Computed values

[GGA-PBE] barium manganese cobalt oxide (Ba₂MnCoO₆) (space group P4/mmm) (remark: doubtful: it includes the strain energy of another functional's geometry): ΔE_f = -1.97 eV/atom
[r2SCAN+rVV10] cadmium tin sulfide (CdSnS₂) (space group P-6m2): ΔE_f = -0.41 eV/atom